Computed values

Compound  Case  Functional  Remark  Most negative segregation energy from an interstitial site in bulk NiSi2 (negative if segregation is favoured) [eV]
O interstitial at the Si-terminated NiSi2(111)–N-terminated TiN(111) coincidence interphase boundary  0.88 nm² of interface per solute atom, surface cell ratio 7:12, relative rotation 10.9°, residual TiN strain -2.8% / -2.8%  RPBE  not checked against measurements; an idealized interface, with no sites tried inside the TiN  -1.65